According to RPBE ΔSCF on r2SCAN+rVV10 geometries, a surface Ru atom (bonded to 3 H and 9 Ru, and to Cl of the adsorbate; 0.1 Å above the adsorbate-free surface's top heavy atom) beside reacted Cl2 (split into 2 × Cl (on Ru)) on Ru(0001), with a full layer of H in fcc hollows (coverage 0.99 per nm²) (remark: other products may be lower) has a Ru 3d5/2 binding energy (referenced to the Fermi level, calibrated to one measured line) of 280.00 eV and a ΔEB(Ru 3d5/2) relative to the substrate line of 0.01 eV.